Simulation summary

compound  space group  system  theory  remark  result
gas-phase dissociative ionization e⁻ + InMe(SiH3) → In(SiH3) + CH3⁺ + 2 e⁻  -  -  ωB97M-V//ωB97X-D3(BJ)  not checked against measurements  0 K thermochemical threshold energy 11.02 eV
adsorbate-free Mo(110)  -  C atom (in C6H6N; bonded to H and 2 C, and to Mo of the surface; C-C 1.43 to 1.45 Å, C-surface Mo 2.39 Å) of the adsorbed product of the step aniline → NHPh* + H* (aniline dissociates at a bond to H), coverage = 0.89/nm2  r²SCAN+rVV10  the product may have lower forms  bonded C–H distance 1.10 Å; height above the topmost non-hydrogen atom of the adsorbate-free surface 2.1 Å
amorphous InGaZnO4 quenched at 270 K/ps  -  O atom (neighbours Ga at 1.89 Å (which has 4 O), Zn at 2.00 Å (3 O), In at 2.10 Å (6 O); 3.55 Å from the defect) at an O vacancy holding one H (charge -1; as H on metal; the missing O was bonded to 2 In and 2 Zn; nearest metals Zn at 1.8 Å, In at 2.1 Å, Zn at 2.1 Å, In at 2.4 Å and Ga at 3.3 Å)  r²SCAN  such values missed their lab check; a learned potential made the glass; it may ionize in a larger cell; metals trap two of the electrons, and in HSE06 such forms are almost never as stable as charge +1  ¹⁷O quadrupolar coupling constant C_Q -4.11 MHz; asymmetry parameter of the nuclear quadrupole interaction 0.64
wurtzite AlN with Dy on 16.7% of the cation sites  -  stress-free, one quasi-random Al40Dy8N48 cell  r²SCAN+rVV10  -  effective coordination number of Al 4.0; mean bond distance of Al to its bonded neighbours 1.907 Å; effective coordination number of Dy 4.0; mean bond distance of Dy to its bonded neighbours 2.212 Å; effective coordination number of N 3.7; mean bond distance of N to its bonded neighbours 1.924 Å
WC-type molybdenum phosphide  -  -  PBEsol  not checked against measurements  total EPC strength λ 0.268; λ_tr along the a axis 0.305; transport electron-phonon coupling strength λ_tr for current along c 0.326; ω_log 28.6 meV
monoclinic hafnium oxide  -  Be on the Hf site (Be_Hf), ground-state configuration in each charge state  r²SCAN  not checked against measurements  P_min (q = -2, E_F at VBM), lowest principal value of the elastic dipole tensor P_ij (P > 0 for expansion) -2.4 eV; middle of the three eigenvalues of the elastic dipole P, charge state q = -2, Fermi level pinned at the VBM, P > 0 for expansion 3.9 eV; maximum principal elastic dipole, charge -2, E_F − E_VBM = 0 (positive for expansion) 11.3 eV
single gas-phase pair of neutral O and Hg atoms  -  lowest-energy electronic solution found, classical scattering integral over the repulsive part of the pair potential, energy as E_CM  scalar-relativistic ωB97M-V  not checked against measurements  momentum transfer cross-section σ_mt at a collision energy of 100 eV 3.12 Å²; momentum transfer cross-section σ_mt at a collision energy of 300 eV 1.90 Å²; momentum transfer cross-section σ_mt at a collision energy of 1000 eV 0.991 Å²; momentum transfer cross-section σ_mt at a collision energy of 3000 eV 0.480 Å²
initially bare anatase TiO2(101), after adsorbing 5.2 HCl per nm²  -  1.16 nm² cell  r²SCAN+rVV10  -  mean Bader charge of added H bonded to 1 O 0.64 e; average H–O bond length of added H bonded to 1 O 0.966 Å
the aqueous cleavage of the Si-Ge bond of SiH(OH)2-GeH3 (a cluster model of SiGe) by water  -  3 further explicit waters, in pure water, a second alternative to the lowest path found, associative path  PBE0-D3(BJ)/SMD//B3LYP-D4  this method missed its lab check; ωB97M-V's barriers for Ge and SiGe are far above those from measured etch rates  Gibbs free energy of activation ΔG‡ at 25 °C for the greatest climb from the reactants or any previously reached minimum 82.7 kJ mol⁻¹
single B adatom on a MoS2 monolayer  -  -  PBEsol  the same calculation in r2SCAN+rVV10 missed its lab check on barriers; the adatom is metastable, as it's lower once it enters or rearranges the surface; it may sink or react before it hops  adatom migration barrier for hopping in the most favorable direction 0.339 eV
Si(100)-(2×1) with two H atoms per dimer, one at each end  -  C atom (in C2HF3O2; bonded to 2 O and C, and to Si of the surface) of reacted CF3COOH (inserted into a surface Si-Si bond), coverage = 0.85/nm2  HSE06 ΔSCF on r²SCAN+rVV10 geometries  not checked against measurements; other products may be lower  C 1s CLS vs. the C site with 2 O and one C as bonded neighbors in gas-phase CF3COOH -4.03 eV
alpha-quartz silica  P3221  F-C pair (F_i–C_O), charge 0, spin 1/2, about C1 symmetry, nucleus: O with 2 Si at 1.61 to 1.62 Å, 2.79 Å from the atom with the most spin  r²SCAN on HSE06 geometries  -  eQV_zz/h at the ¹⁷O nucleus -5.05 MHz; Voronoi atomic spin population ρ 0.019 electrons
gas-phase dissociative ionization e⁻ + AlMe2 → AlMe⁺ + CH3 + 2 e⁻  -  -  ωB97M-V//ωB97X-D3(BJ)  not checked against measurements  0 K thermochemical threshold energy 9.50 eV
one chlorine atom incorporated on the zirconium sublattice of ZrSi2 at 4.3 Å below the silicon-terminated (021) face  -  axes c < a < b, Cl relaxes off the site  rev-vdW-DF2  -  perpendicular height of chlorine measured from the outermost atoms of the clean surface -4.68 Å; off-site relaxation distance of chlorine 1.09 Å; shortest d(Cl–Si) 2.44 Å; q_Bader(Cl) -0.79 e; maximum atomic displacement d_max in the host 0.57 Å
gas-phase dissociation LaCl2(NMe2)⁻ → LaCl(NMe2)⁻ + Cl  -  -  ωB97M-V//ωB97X-D3(BJ)  not checked against measurements  dissociation energy D_0 5.46 eV
a free-standing (110) film of 4 cation layers cut from rutile (P42/mnm) GeO2  -  2×1 cell, with 1 NH3 taken up on each face per 36 Å² cell  r²SCAN+rVV10  not checked against measurements  avg. bond length (cation layer no. 1 from the surface, top/bottom avg.) 1.886 Å; avg. bond length (cation layer no. 2 from the surface, top/bottom avg.) 1.887 Å